DFT results

## amorphous InGaZnO4, Ga atom (with a share of the trapped electrons; neighbours O at 1.94, 1.95 and 1.97 Å; nearest metal Zn at 2.44 Å; 1.47 Å from the defect) at an O vacancy holding one H (charge -1; as H on metal; the missing O was bonded to 3 In and 1 Ga; nearest metals Ga at 1.5 Å, Zn at 1.9 Å, Ga at 2.2 Å, Zn at 3.2 Å and Ga at 3.3 Å)
HSE06 on r²SCAN geometries results
remark: such values missed their lab check; a learned potential made the glass; metals trap two of the electrons, and in HSE06 such forms are almost never as stable as charge +1; the sign means little, as η is near 1
quadrupole coupling C_Q of ⁷¹Ga: 16.3 MHz
field-gradient asymmetry η: 0.92

## diffusion of the interstitial O along the Σ3 (112)[1-10] symmetric tilt grain boundary in CsCl-type IrAl
GGA-PBEsol results
remark: not checked against measurements
migration barrier (along [1-10]): 1.38 eV
migration barrier (along [11-1]): 1.83 eV
migration barrier in the easiest direction minus the bulk's: 1.09 eV
migration barrier in the easiest direction minus the bulk's, plus the segregation energy: -0.74 eV

## 4H-SiC (P63mc), N on C's site, 4H polytype, charge +1, C3v symmetry, atom: the defect's N, with 4 Si as neighbours
HSE06 at r²SCAN's lattice results
single-atom (Einstein) wavenumber (stiffest axis, with all other atoms held): 610 cm-1

## α-cristobalite SiO2(101) with 4.9 single silanols per nm², band of the Si-O stretch of OH bonded to Si (mixed with the bend of OH bonded to Si; motion of the slab's own bonds; the lower in wavenumber of 2 such; 7 modes per cell), 1.6 nm² cell
r²SCAN+rVV10 results
remark: such values missed their lab check in r2SCAN+rVV10
harmonic wavenumber of the band's lowest mode: 889 cm-1
harmonic wavenumber of the band's highest mode: 912 cm-1

## otherwise H-terminated Si(110), band of the Ge-H stretch of GeH bonded to Ge and two Si (one mode per cell) at the reacting site after the step Si2H6(g) → Si2H5* + H* (at two bonded surface atoms (bare Ge and bare Ge)), 1.3 nm² supercell
rev-vdW-DF2 results
remark: not checked against measurements; the product may have lower forms
infrared intensity (per cell, field normal to the surface): 9.3 km/mol

## wurtzite aluminum nitride, antisite N on the Al sublattice, charge +1, spin 1/2, about Cs symmetry, nucleus: Al with 4 N at 1.85 to 1.98 Å, 2.8 Å from the atom with the most spin, mean of 2 alike
HSE results
quadrupole coupling eQVzz/h of ²⁷Al: 8.61 MHz
field-gradient asymmetry η: 0.29
net spin on the atom (in its Voronoi cell): 0.017 electrons
net s spin on the atom (in its PAW sphere): 0.004 electrons
net p spin on the atom (in its PAW sphere): 0.007 electrons
net d spin on the atom (in its PAW sphere): 0.003 electrons

## β-Si3N4 (0001) with surface densities of 6.0 nm⁻² for NH2 and 6.0 nm⁻² for NH, C atom (in CH3AlCl; bonded to 3 H and Al) of the adsorbed product of the step N-H* + AlMe2Cl → N-AlMeCl* + CH4, coverage = 0.67/nm2
r²SCAN on r²SCAN+rVV10 geometries results
remark: the product may have lower forms
Bader charge of C (ground state): -0.65 e
Bader charge of C (with the core hole, counting its charge): -1.32 e
adsorbate's gain of Bader electrons with the core hole (which overstates the charge transfer): 0.14

## P2O5-SiO2 glass with an atomic ratio Si:P of 8:1 (model composition Si32P4O74), one HF molecule, bottleneck geometry for a single cell: centre to nearest atom of the empty glass 2.18 Å, ring composition 6 Si, 2 P and 8 O, shortest guest–glass separation H···O 1.66 Å
transition-state theory on r²SCAN+rVV10 results
remark: not checked against measurements; the glass is a bond-switching model; uncertain by an order of magnitude or more; a real film may be far more permeable
log10 of the permeability in mol/(m s Pa) (that cell's, dilute gas, 200 °C): -16.6
log10 of the permeability in mol/(m s Pa) (that cell's, dilute gas, 400 °C): -16.1
log10 of the permeability in mol/(m s Pa) (that cell's, dilute gas, 900 °C): -15.5

## bare (110)-oriented molybdenum surface, surface Mo atom (bonded to 10 Mo, and to N of the adsorbate; 0.1 Å above the adsorbate-free surface's top heavy atom; one of 3 alike) beside reacted Ta(NMe2)5 (split into C8H24N4Ta (on Mo) and C2H6N (on Mo)), coverage = 0.89/nm2
r²SCAN+rVV10 results
remark: other products may be lower
shortest bond length Mo-Mo: 2.70 Å
longest bond length Mo-Mo: 3.18 Å
bond length Mo-N (to the adsorbate): 2.27 Å

## fluorinated monoclinic HfO2(-111) surface (18.3 F/nm²), surface Hf atom (bonded to 4 O and 3 F; 2.7 Å below the adsorbate-free surface's top heavy atom) beside intact adsorbed SiMe3Cl, coverage = 0.76/nm2
HSE06 ΔSCF on r²SCAN+rVV10 geometries results
remark: its lab check passed, but had no case like this; the surface is metastable, as it has a lower form; a bond of the surface opens; less sure for a transition metal in a compound
core-level Hf 4f7/2 binding-energy shift (relative to the substrate's own line): 0.79 eV

## F on O's site in amorphous Ga-Zn oxide (Ga:Zn = 5:1), at an O site originally bonded to Ga at 1.84 Å, Ga at 1.92 Å, Ga at 1.96 Å, Fermi level at the conduction band minimum, against ½F2 and ½O2
r²SCAN results
remark: a learned potential made the glass; not checked against measurements; one site in one model
formation energy (charge +1): -0.13 eV
formation energy (charge -1): 1.14 eV

## MoOBr2 adsorbed on Si-terminated Mo3Si(110)
detailed balance with unit sticking on rev-vdW-DF2 results
remark: this method missed its lab check on binding energies
log10 of the desorption rate constant in s⁻¹ (200 °C): -24.9
log10 of the desorption rate constant in s⁻¹ (300 °C): -17.3
log10 of the desorption rate constant in s⁻¹ (400 °C): -12.0

## amorphous WO3 with 4.1 OH per nm² (a model of tungsten's native oxide), reaction O-[C3H9Si]* + HfCl4 → O-HfCl3* + [C3H9Si]Cl at a full inhibitor layer of (dimethylamino)trimethylsilane (bound by SiMe3(NMe2) + H* → SiC3H9* + C2H7N; 2.7 per nm²), 1.46 nm² cell
HSE06-D3(BJ)//r²SCAN+rVV10 results
remark: not checked against measurements; from a constrained structure, not a true saddle; one patch of a glass that a learned potential made
transition-state energy (relative to the separated reactants): 1.67 eV
activation barrier (from the adsorbed state): 2.22 eV

## WC (tungsten carbide) (P-6m2, #187), diffusion of interstitial H, over-barrier hopping only, D_min direction, lying in the (001) plane
RPBE + harmonic transition-state theory on rescaled r²SCAN geometries and vibrations results
remark: not checked against measurements
log10 of the diffusivity in m²/s (100 °C): -24.4
log10 of the diffusivity in m²/s (400 °C): -16.1
log10 of the diffusivity in m²/s (800 °C): -12.3
activation energy of diffusion (Arrhenius slope at 400 °C): 1.37 eV
log10 of the diffusion prefactor D0 in m²/s (400 °C): -5.8

## reaction Ru(C6H6)(chd)(g) + 31/2 O2(g) → Ru(s) + 12 CO2(g) + 7 H2O(g), chd: 1,3-cyclohexadiene
r²SCAN+rVV10//rev-vdW-DF2 results
remark: this method missed its lab check, putting depositions too far uphill
electronic reaction energy: -64.53 eV
reaction free energy with each gas at 1 bar (200 °C): -65.61 eV
reaction free energy with each gas at 1 bar (300 °C): -65.93 eV
reaction free energy with each gas at 1 bar (400 °C): -66.25 eV

## W (110), bare, reaction HfCp(NMe2)3 → C11H22HfN3* + H* (by C-H scission; HfCp(NMe2)3 = (cyclopentadienyl)tris(dimethylamido)hafnium) at a full inhibitor layer of butylamine (bound by BuNH2 → C4H10N* + ½ H2; 6.1 per nm²), less one molecule per cell,, 1.48 nm² surface unit cell, gas-phase pressure of 10 Pa
transition-state theory on rev-vdW-DF2//r²SCAN+rVV10 results
remark: not checked against measurements; from a constrained structure, not a true saddle; the final products' energy is unknown; the inhibitors move aside, over an unknown barrier; with estimated vibrations
log10 of the net rate per site in s⁻¹, ignoring competing reactions (150 °C): -68.1
log10 of the net rate per site in s⁻¹, ignoring competing reactions (250 °C): -56.5
log10 of the net rate per site in s⁻¹, ignoring competing reactions (350 °C): -48.5

## a free-standing (111) film of 3 cation layers cut from polar orthorhombic (Pca21) Hf0.5Zr0.5O2, polar axis c, Hf and Zr in alternate planes, with 4 H2O taken up on each face per 45 Å² cell
HSE06 on r²SCAN+rVV10 geometries results
remark: not checked against measurements
energy of the crystal that it was cut from relative to the bulk monoclinic (P21/c) phase: 66.5 meV per cation

## amorphous In-Ga oxide (In:Ga = 1:1), O atom (bonded to 3 In and 1 Ga; 3.68 Å from the defect) at an O vacancy (charge 0; the missing O was bonded to 3 Ga; nearest metals Ga at 1.5 Å, Ga at 1.7 Å, Ga at 2.5 Å, In at 3.0 Å and Ga at 3.3 Å)
r²SCAN results
remark: not checked against measurements; a learned potential made the glass; with the core hole its sign may differ
initial-state O 1s binding-energy shift (relative to its element's mean in the defect-free film): 0.56 eV
initial-state O 1s binding-energy shift (relative to the same atom without the defect): -0.08 eV

## free-standing rs-MgO(210) (bulk space group Fm-3m, thickness of 11 cation layers), zero adsorbate coverage
r²SCAN+rVV10 results
remark: this method missed its lab check
change from the bulk in the spacing between cation layers 1 and 2 (counted from the surface, mean of both faces): 2.0 %
change from the bulk in the spacing between cation layers 2 and 3 (counted from the surface, mean of both faces): -21.6 %
change from the bulk in the spacing between cation layers 3 and 4 (counted from the surface, mean of both faces): 15.4 %
change from the bulk in the spacing between cation layers 4 and 5 (counted from the surface, mean of both faces): -2.9 %
change from the bulk in the spacing between cation layers 5 and 6 (counted from the surface, mean of both faces): -0.1 %

## hydroxylated (-111) surface of monoclinic ZrO2 with 4.5 bridging OH groups per nm², C atom (in C6H4N3; bonded to N and 2 C; one of 2 alike) of reacted benzotriazole (split into C6H4N3 (on Zr) and H (on O)), coverage = 0.75/nm2
PBEsol ΔSCF on r²SCAN+rVV10 geometries results
remark: its lab check passed, but had no case like this; other products may be lower
core-level C 1s binding energy (from the vacuum level of the adsorbate-free surface, calibrated to one measured line): 290.27 eV

## Pca2₁ ZrO2 with 6.25% Ce on the cation sites, (111)-oriented film, ε = -2% (biaxial), one Zr30Ce2O64 special quasirandom structure, monodomain, x1 along the long cell axis, x3 along P referenced to fluorite
LDA results
remark: not checked against measurements
piezoelectric constant d33,f of a clamped film (along its normal): -4.00 pm/V

## gas-phase dissociation SiF3(NHMe)⁺ → SiF2(NHMe)⁺ + F
ωB97M-V//ωB97X-D3(BJ) results
remark: not checked against measurements
dissociation energy at 0 K: 4.59 eV

## aqueous conversion of [LaF(H2O)8]²⁺ (capped square antiprismatic, singlet) to [LaF(H2O)6]²⁺ (capped trigonal prismatic, singlet), mass-balanced with liquid-phase water
ωB97M-V/SMD//B3LYP-D4 with no outer waters results
remark: not checked against measurements
standard Gibbs energy change at 25 °C: -5.2 kJ/mol

## the aqueous cleavage of the Zn-O bond of Zn(OH)(H2O)2-OZn(OH)(H2O)2 (a cluster model of an oxide of In, Ga, Zn or Sn, such as IGZO or ITO) by HF2⁻, 3 further explicit waters, etchant at 1 mol/L, a path on which the metal first binds the new group
ωB97M-V/SMD//B3LYP-D4 results
remark: this method missed its lab check; the metal has fewer neighbors than in many solids, so may react far more easily than its film; the metal may hold too few waters; ωB97M-V's barriers on metals are below measured ones; forms with a further bridge, which can be much lower, were left out
gas-phase electronic part of the Gibbs energy barrier at 25 °C: 62.6 kJ/mol
continuum solvation part of the Gibbs energy barrier at 25 °C: -22.2 kJ/mol
zero-point part of the Gibbs energy barrier at 25 °C: -0.8 kJ/mol
thermal enthalpy part of the Gibbs energy barrier at 25 °C: -5.3 kJ/mol
entropic (-TΔS) part of the Gibbs energy barrier at 25 °C: 11.1 kJ/mol